Calculated properties

C18H4F4N4S4 (#2) by r2SCAN+rVV10 -> energy above hull 302 meV/atom, cohesive energy 5.49 eV/atom, density 1.99 g/cm³